| formula | symmetry | case | theory | remark | result |
|---|---|---|---|---|---|
| L12 VPd₃ | - | +2.4% (111) biaxial strain, out-of-plane dimension fixed | SevenNet-0 (machine-learned potential) | not the ground state | strain energy E_s 18.48 meV atom⁻¹; average in-plane stress (tensile positive) 7.835 GPa |
| delafossite AgAlO2 | R-3m | +2.4% biaxial strain in the (10-10) plane, other dimensions held | DFT (r2SCAN) | - | strain energy E_s 17.52 meV atom⁻¹; average in-plane stress (tensile positive) 9.950 GPa |
| tetragonal NaCuC₂ | P4/mmm | +1% isotropic strain within the (110) plane | PET-OMAD-S (machine-learned potential) | - | strain energy E_s 2.613 meV atom⁻¹; average in-plane stress (tensile positive) 2.395 GPa |
| trigonal CsTiO₆Cl | P312 | -2.4% isotropic strain within the (0001) plane | r2SCAN-L | - | strain energy E_s 14.16 meV atom⁻¹; average in-plane stress (tensile positive) -5.857 GPa |
| cubic NbW | Fd3̄m | ε_[001] = -1%, uniaxial | PET-OMat-S (machine-learned potential) | - | strain energy E_s 1.179 meV atom⁻¹; σ_uniaxial (tensile > 0) -2.218 GPa |
| trigonal AlInWO₆ | P312 | +2% isotropic strain within the (101̄0) plane | BEEF-vdW | - | strain energy E_s 9.563 meV atom⁻¹; average in-plane stress (tensile positive) 7.143 GPa |
| tetragonal AgBiOTe | P4/nmm | applied [001]–[110] shear of +0.75% | DFT-PBEsol | - | strain energy E_s 0.126 meV atom⁻¹; shearing stress 0.264 GPa; average DOS within approximately ±0.2 eV of the Fermi level 0.061 states/eV per atom |
| wurtzite SiC | - | applied [112̄0]–[11̄00] shear of +2.4% | Tersoff (force field) | - | strain energy E_s 3.870 meV atom⁻¹; shearing stress 5.117 GPa |
| tetragonal AgBS₂ | I4̄2d | -3% isotropic strain within the (001) plane | DFT-PBEsol | - | strain energy E_s 11.07 meV atom⁻¹; average in-plane stress (tensile positive) -3.849 GPa |
| orthorhombic InGa₂NAs₂ | Imm2 | applied [100]–[001] shear of +2.25% | PET-OMAD-S (machine-learned potential) | - | strain energy E_s 1.399 meV atom⁻¹; shearing stress 1.041 GPa |
| wurtsalt ZnZrN2 | P3m1 | +3% biaxial strain in the (0001) plane | DFT (r2SCAN) | - | strain energy E_s 29.02 meV atom⁻¹; average in-plane stress (tensile positive) 12.12 GPa |
| Pt7Ni2 | P-31m | +2.4% biaxial strain in the (11-20) plane, other dimensions held | HSE12s | doubtful | strain energy E_s 25.31 meV atom⁻¹; average in-plane stress (tensile positive) 10.77 GPa |
| β-Al₂TiO₅ | - | under uniaxial strain of +2.4% in the [010] direction, other dimensions fixed | DFT-PBEsol | - | strain energy E_s 5.913 meV atom⁻¹; σ_uniaxial (tensile > 0) 7.652 GPa |
| infinite-layer SrCuO₂ | - | applied [110]–[001] shear of +2.25% | PET-OMAD-S (machine-learned potential) | - | strain energy E_s 0.951 meV atom⁻¹; shearing stress 1.081 GPa |
| trigonal LiIrTe₂ | P3̄m1 | applied [112̄0]–[11̄00] shear of +2.25% | DFT (r2SCAN) | - | strain energy E_s 1.863 meV atom⁻¹; shearing stress 1.204 GPa |
| 2H-GaS | - | ε_[0001] = -2.25%, uniaxial | rev-vdW-DF2 | - | strain energy E_s 1.574 meV atom⁻¹; σ_uniaxial (tensile > 0) -0.817 GPa |
| Ag3SO4F | P-43m | -1% uniaxial strain along [110] | DFT (r2SCAN) | - | strain energy E_s 0.099 meV atom⁻¹; σ_uniaxial (tensile > 0) -0.218 GPa |
| rhombohedral MgBeZn₂Te₄ | R3m | -0.8% isotropic strain within the (101̄0) plane | DFT (r2SCAN) | - | strain energy E_s 1.035 meV atom⁻¹; average in-plane stress (tensile positive) -0.740 GPa |
| Cs2SeI4 | I4/mmm | +3% biaxial strain in the (001) plane, other dimensions held | DFT-PBEsol | - | strain energy E_s 4.119 meV atom⁻¹; average in-plane stress (tensile positive) 0.405 GPa |
| tetragonal InBN₂ | P4̄m2 | ε_[001] = -1.5%, uniaxial | DFT-PBEsol | - | strain energy E_s 2.317 meV atom⁻¹; σ_uniaxial (tensile > 0) -4.777 GPa |
| monoclinic In₂C₃N₆ | C2/m | ε_[100] = -1.5%, uniaxial | DFT-PBEsol | - | strain energy E_s 0.582 meV atom⁻¹; σ_uniaxial (tensile > 0) -1.091 GPa |
| hexagonal HgO | - | ε_[0001] = +2.4%, uniaxial | DFT (LDA) | - | strain energy E_s 1.256 meV atom⁻¹; σ_uniaxial (tensile > 0) 1.207 GPa |
| rhombohedral AuIrS₂ | R3̄m | ε_[0001] = -1%, uniaxial | r2SCAN-L | - | strain energy E_s 1.535 meV atom⁻¹; σ_uniaxial (tensile > 0) -2.376 GPa |
| tetragonal MgCu₂GeTe₄ | I4̄2m | +3% isotropic strain within the (001) plane | DFT (r2SCAN) | - | strain energy E_s 9.236 meV atom⁻¹; average in-plane stress (tensile positive) 1.690 GPa |
| laitakarite (Bi₄Se₃) | - | +1% isotropic strain within the (0001) plane | GFN1-xTB (tight binding) | - | strain energy E_s 1.179 meV atom⁻¹; average in-plane stress (tensile positive) 0.693 GPa |
| monoclinic HgZnCdSe₃ | Cc | under uniaxial strain of +2% in the [010] direction, other dimensions fixed | r2SCAN+D3(BJ)-ATM | - | strain energy E_s 2.859 meV atom⁻¹; σ_uniaxial (tensile > 0) 1.712 GPa |
| ScIr2Ga | Fm-3m | +1% biaxial strain in the (110) plane | SevenNet-l3i5 (machine-learned potential) | - | strain energy E_s 2.363 meV atom⁻¹; average in-plane stress (tensile positive) 2.400 GPa |
| trigonal Li₃YSc₂S₃Te₃ | P31m | -0.8% isotropic strain within the (101̄0) plane | DFT (r2SCAN) | - | strain energy E_s 0.862 meV atom⁻¹; average in-plane stress (tensile positive) -0.698 GPa |
| chalcopyrite MgSiN₂ | - | +1% isotropic strain within the (001) plane | DFT (r2SCAN) | - | strain energy E_s 1.119 meV atom⁻¹; average in-plane stress (tensile positive) 1.757 GPa |
| monoclinic Si₂GeSn | Cm | ε_[010] = -1.5%, uniaxial | PET-OMAD-S (machine-learned potential) | - | strain energy E_s 1.562 meV atom⁻¹; σ_uniaxial (tensile > 0) -1.340 GPa |
| orthorhombic Cs₂SnBrCl₃I₂ | Fmm2 | +3% isotropic strain within the (100) plane | DFT-PBEsol | - | strain energy E_s 2.324 meV atom⁻¹; average in-plane stress (tensile positive) 0.329 GPa |
| trigonal Zr₃S₂Se₄ | P3̄m1 | -2% isotropic strain within the (0001) plane | rVV10 | - | strain energy E_s 8.977 meV atom⁻¹; average in-plane stress (tensile positive) -2.859 GPa |